Computed values

HSE06 on r2SCAN geometries gives a Ga atom (bonded to 4 O at 1.83 to 1.88 Å) (the higher in coupling of 2 such) in non-crystalline In–Ga–Zn oxide with [In]:[Ga]:[Zn] = 2:3:1 (no defects, quench #5) (remark: such values missed their lab check; a learned potential made the glass) a quadrupole interaction constant C_Q of the ⁷¹Ga nucleus of 12.1 MHz. DFT (r2SCAN) predicts that a Ga atom (with a share of the trapped electrons; neighbours O at 1.94, 1.96 and 1.99 Å; nearest metal Zn at 2.49 Å; 2.6 Å from the defect) at interstitial H (charge -1; as a hydroxyl; nearest metals Ga at 2.4 Å, Ga at 2.5 Å, Ga at 2.5 Å, Ga at 2.6 Å and Zn at 2.6 Å) in amorphous Ga-Zn oxide (Ga:Zn = 5:1) (remark: such values missed their lab check; a learned potential made the glass; metals trap two of the electrons; includes a lasting rearrangement of the glass) has a quadrupole interaction constant C_Q of the ⁷¹Ga nucleus of -28.4 MHz and an EFG asymmetry parameter η of 0.27. DFT (r2SCAN) gives a Ga atom (neighbours O at 1.91, 1.91, 1.96 and 2.01 Å; H at 1.57 Å; nearest metal Ga at 2.77 Å; 1.57 Å from the defect) at an O vacancy with one H 2.1 Å away (charge -1; as H on metal; the missing O was bonded to 3 Ga; the metals nearest to the vacant site are Ga at 1.4 Å, Ga at 1.6 Å, Ga at 2.2 Å, Ga at 3.2 Å and Ga at 3.6 Å) in amorphous-phase Ga2O3 (remark: such values missed their lab check; a learned potential made the glass; metals trap two of the electrons) a quadrupole interaction constant C_Q of the ⁷¹Ga nucleus of -21.3 MHz and an EFG asymmetry parameter η of 0.63. LAK on r2SCAN geometries gives a Ga atom (neighbours O at 1.83, 1.87 and 1.88 Å; H at 1.60 Å; nearest metal Ga at 3.04 Å; 1.6 Å from the defect) at an O vacancy holding one H (charge -1; as H on metal; the missing O was bonded to 1 In, 1 Ga and 1 Zn; nearest metals Ga at 1.7 Å, In at 2.0 Å, Zn at 2.2 Å, Ga at 3.2 Å and Ga at 3.7 Å) in non-crystalline In–Ga–Zn oxide with [In]:[Ga]:[Zn] = 1:4:1 (remark: such values missed their lab check; a learned potential made the glass; metals trap two of the electrons, and in HSE06 such forms are almost never as stable as charge +1) a quadrupole interaction constant C_Q of the ⁷¹Ga nucleus of 15.3 MHz and an EFG asymmetry parameter η of 0.52. LAK on r2SCAN geometries gives a Ga atom (bonded to 4 O; 3.81 Å from the defect) at an O vacancy (charge +2; the missing O was bonded to 3 Ga; nearest metals Ga at 2.0 Å, Ga at 2.2 Å, Ga at 2.3 Å, Ga at 3.2 Å and In at 3.5 Å) in amorphous In-Ga oxide (In:Ga = 1:1) (remark: such values missed their lab check; a learned potential made the glass) a quadrupole interaction constant C_Q of the ⁷¹Ga nucleus of -10.7 MHz. HSE06 on r2SCAN geometries gives a Ga atom (bonded to 4 O at 1.82 to 1.89 Å) in non-crystalline In–Ga–Zn oxide with [In]:[Ga]:[Zn] = 5:1:6 (no defects, quench #7) (remark: such values missed their lab check; a learned potential made the glass; the sign means little, as η is near 1) a quadrupole interaction constant C_Q of the ⁷¹Ga nucleus of -14.6 MHz. DFT (r2SCAN) gives a Ga atom (bonded to 4 O; 3.70 Å from the defect) at an O vacancy (charge 0; the missing O was bonded to 1 Ga and 3 Zn; nearest metals Zn at 1.7 Å, Zn at 1.8 Å, Zn at 1.9 Å, Ga at 3.0 Å and Zn at 3.2 Å) in Ga-Zn-O in the amorphous phase (Ga:Zn at. ratio 1:2) (remark: such values missed their lab check; a learned potential made the glass; includes a lasting rearrangement of the glass) a quadrupole interaction constant C_Q of the ⁷¹Ga nucleus of 12.1 MHz and an EFG asymmetry parameter η of 0.89. HSE06 on r2SCAN geometries predicts that a Ga atom (bonded to 5 O; to 4 O without the defect; 3.25 Å from the defect) at an O vacancy (charge +2; the missing O was bonded to 2 In and 1 Ga; nearest metals Ga at 2.0 Å, In at 2.3 Å, In at 2.5 Å, Ga at 2.7 Å and In at 3.0 Å) in In-Ga-O in the amorphous phase (In:Ga at. ratio 2:1) (remark: such values missed their lab check; a learned potential made the glass; the sign means little, as η is near 1) has a quadrupole interaction constant C_Q of the ⁷¹Ga nucleus of -22.2 MHz. DFT (r2SCAN) gives a Ga atom (bonded to 4 O at 1.79 to 1.89 Å) (the higher in coupling of 2 such) in Ga-Zn-O in the amorphous phase (Ga:Zn at. ratio 2:1) (no defects, quench #3) (remark: such values missed their lab check; a learned potential made the glass) a quadrupole interaction constant C_Q of the ⁷¹Ga nucleus of -12.9 MHz and an EFG asymmetry parameter η of 0.73. HSE06 on r2SCAN geometries predicts that a Ga atom (bonded to 4 O at 1.81 to 1.90 Å) in In-Ga-O in the amorphous phase (In:Ga at. ratio 1:5) (no defects, quench #6) (remark: such values missed their lab check; a learned potential made the glass) has a quadrupole interaction constant C_Q of the ⁷¹Ga nucleus of -20.7 MHz. DFT (r2SCAN) predicts that a Ga atom (bonded to 5 O; 3.88 Å from the defect) at an O vacancy (charge +2; the missing O was bonded to 1 In and 2 Ga; nearest metals Ga at 1.7 Å, Ga at 2.0 Å, In at 2.5 Å, Ga at 3.0 Å and Ga at 3.0 Å) in In-Ga-O in the amorphous phase (In:Ga at. ratio 1:2) (remark: such values missed their lab check; a learned potential made the glass) has a quadrupole interaction constant C_Q of the ⁷¹Ga nucleus of -10.2 MHz and an EFG asymmetry parameter η of 0.78. DFT (r2SCAN) gives a Ga atom (neighbours O at 1.83, 1.84 and 1.86 Å; H at 1.60 Å; nearest metal Zn at 2.89 Å; 1.6 Å from the defect) at an O vacancy holding one H (charge +1; as H on metal; the missing O was bonded to 1 Ga and 3 Zn; nearest metals Ga at 1.8 Å, Zn at 2.0 Å, Zn at 2.5 Å, Zn at 2.7 Å and Ga at 3.2 Å) in Ga-Zn-O in the amorphous phase (Ga:Zn at. ratio 1:5) (remark: such values missed their lab check; a learned potential made the glass) a quadrupole interaction constant C_Q of the ⁷¹Ga nucleus of 14.5 MHz and an EFG asymmetry parameter η of 0.83. LAK on r2SCAN geometries predicts that a Ga atom (bonded to 4 O; 3.23 Å from the defect) at interstitial H (charge -1; as a hydroxyl; nearest metals Zn at 2.3 Å, Zn at 2.4 Å, In at 3.0 Å, Ga at 3.0 Å and In at 3.0 Å) in non-crystalline InGaZnO4 formed by cooling at 270 kelvin per picosecond (remark: such values missed their lab check; a learned potential made the glass; metals trap two of the electrons, and in HSE06 such forms are almost never as stable as charge +1) has a quadrupole interaction constant C_Q of the ⁷¹Ga nucleus of -19.9 MHz. DFT (r2SCAN) predicts that a Ga atom (bonded to 4 O; 2.31 Å from the defect) at interstitial H (charge -1; as a hydroxyl; nearest metals Ga at 2.3 Å, In at 2.7 Å, In at 2.8 Å, In at 2.9 Å and In at 3.1 Å) in In-Ga-O in the amorphous phase (In:Ga at. ratio 3:1) (remark: such values missed their lab check; a learned potential made the glass; metals trap two of the electrons, and in HSE06 such forms are almost never as stable as charge +1; includes a lasting rearrangement of the glass) has a quadrupole interaction constant C_Q of the ⁷¹Ga nucleus of -20.8 MHz and an EFG asymmetry parameter η of 0.66. DFT (r2SCAN) predicts that a Ga atom (bonded to 5 O at 1.85 to 2.01 Å) in non-crystalline In–Ga–Zn oxide with [In]:[Ga]:[Zn] = 3:1:1 (no defects, quench #8) (remark: such values missed their lab check; a learned potential made the glass; the sign means little, as η is near 1) has a quadrupole interaction constant C_Q of the ⁷¹Ga nucleus of 22.4 MHz and an EFG asymmetry parameter η of 0.94. DFT (r2SCAN) gives a Ga atom (bonded to 4 O; 3.77 Å from the defect) at an O vacancy (charge +2; the missing O was bonded to 2 Ga and 2 Zn; nearest metals Ga at 1.8 Å, Ga at 2.0 Å, Zn at 2.1 Å, Zn at 2.6 Å and Zn at 3.4 Å) in amorphous Ga-Zn oxide (Ga:Zn = 1:1) (remark: such values missed their lab check; a learned potential made the glass) a quadrupole interaction constant C_Q of the ⁷¹Ga nucleus of 15.0 MHz and an EFG asymmetry parameter η of 0.77. DFT (r2SCAN) predicts that a Ga atom (bonded to 4 O; 3.88 Å from the defect) at interstitial H (charge -1; as a hydroxyl; nearest metals Zn at 2.4 Å, In at 2.6 Å, In at 2.7 Å, In at 3.0 Å and In at 3.3 Å) in non-crystalline In–Ga–Zn oxide with [In]:[Ga]:[Zn] = 4:1:1 (remark: such values missed their lab check; a learned potential made the glass; metals trap two of the electrons, and in HSE06 such forms are almost never as stable as charge +1; includes a lasting rearrangement of the glass) has a quadrupole interaction constant C_Q of the ⁷¹Ga nucleus of 35.9 MHz and an EFG asymmetry parameter η of 0.20. DFT (r2SCAN) gives a Ga atom (bonded to 4 O; to 5 O without the defect; 2.15 Å from the defect) at an O vacancy (charge 0; the missing O was bonded to 2 In, 1 Ga and 1 Zn; nearest metals In at 1.7 Å, Zn at 1.9 Å, Ga at 2.1 Å, In at 2.7 Å and Zn at 3.7 Å) in non-crystalline In–Ga–Zn oxide with [In]:[Ga]:[Zn] = 2:1:3 (remark: such values missed their lab check; a learned potential made the glass) a quadrupole interaction constant C_Q of the ⁷¹Ga nucleus of 25.0 MHz and an EFG asymmetry parameter η of 0.31. HSE06 on r2SCAN geometries gives a Ga atom (bonded to 4 O; 2.54 Å from the defect) at interstitial H (charge -1; as a hydroxyl; nearest metals Ga at 2.5 Å, Ga at 2.5 Å, Ga at 2.8 Å, In at 2.8 Å and In at 3.0 Å) in non-crystalline In–Ga–Zn oxide with [In]:[Ga]:[Zn] = 1:2:1 (remark: such values missed their lab check; a learned potential made the glass; it may ionize in a larger cell; metals trap two of the electrons, and in HSE06 such forms are almost never as stable as charge +1; includes a lasting rearrangement of the glass) a quadrupole interaction constant C_Q of the ⁷¹Ga nucleus of -10.5 MHz. DFT (r2SCAN) predicts that a Ga atom (bonded to 4 O; 3.43 Å from the defect) at an O vacancy with one H 4.8 Å away (charge -1; as H on metal; the missing O was bonded to 1 In and 2 Zn; the metals nearest to the vacant site are In at 1.4 Å, Zn at 2.0 Å, Zn at 2.5 Å, Zn at 3.1 Å and Zn at 3.3 Å) in non-crystalline In–Ga–Zn oxide with [In]:[Ga]:[Zn] = 1:1:2 (remark: such values missed their lab check; a learned potential made the glass; metals trap two of the electrons, and in HSE06 such forms are almost never as stable as charge +1) has a quadrupole interaction constant C_Q of the ⁷¹Ga nucleus of 11.0 MHz and an EFG asymmetry parameter η of 0.70. HSE06 on r2SCAN geometries gives a Ga atom (bonded to 5 O at 1.89 to 2.07 Å) in non-crystalline In–Ga–Zn oxide with [In]:[Ga]:[Zn] = 3:2:1 (no defects, quench #8) (remark: such values missed their lab check; a learned potential made the glass) a quadrupole interaction constant C_Q of the ⁷¹Ga nucleus of 6.8 MHz.